Comparing methods with experiment: density

hexagonal La(OH)3 (P63/m)
- measured: 4453 kg/m³, or 4.453 g/cm³ (hexagonal)
- measured: 4.45 g/cm³ (hexagonal)
- measured: 4.445 g/cm³ (hexagonal)
- measured: 4.44 g/cm³
- calculated, GGA-PBEsol: 4.56 g/cm³
- calculated, GGA-PBE: 4.335 g/cm³
- calculated, HSE: 4.39 g/cm³

vacancy-ordered double perovskite Cs2PtCl6
- measured: 4.197 g/cm³
- calculated, r²SCAN: 4.05 g/cm³
- calculated, GGA-PBEsol: 4.221 g/cm³
- calculated, HSEsol: 4.15 g/cm³

Ba2SiO4 (Pnma)
- measured: 5.48 g/cm³ (Eu2+-activated phosphor)
- measured: 5.4 g/cm³
- calculated, r²SCAN: 4.65 g/cm³

Tl2Sn2S5 (C2/c)
- measured: 5.73 g/cm³ (monoclinic, calculated from X-ray cell)
- calculated, r²SCAN+rVV10: 5.73 g/cm³
- calculated, GGA-PBE: 4.84 g/cm³
- calculated, r²SCAN: 5.56 g/cm³

Ba2EuNbO6 (Fm-3m)
- measured: 6.75 g/cm³
- calculated, GGA-PBE: 6.45 g/cm³
- calculated, r²SCAN: 6.57 g/cm³

CsMo3Se3 (P63/m)
- measured: 6.15 g/cm³ (X-ray density)
- calculated, HSE: 5.89 g/cm³
- calculated, GGA-PBE: 5.76 g/cm³
- calculated, r²SCAN: 5.91 g/cm³

NaLaP2O7 (Pnma)
- measured: 3.81 g/cm³ (single crystal, calculated from X-ray cell, X-ray diffraction)
- calculated, r²SCAN: 3.8 g/cm³

BZT (Ba3ZnTa2O9)
- measured: 7.92 g/cm³ (1:2 ordered hexagonal perovskite, theoretical density from lattice parameters)
- measured: 7.944 g/cm³ (hexagonal perovskite, ceramic, X-ray density)
- calculated, r²SCAN: 7.92 g/cm³
- calculated, HSEsol: 8.15 g/cm³
- calculated, r²SCAN+rVV10: 8 g/cm³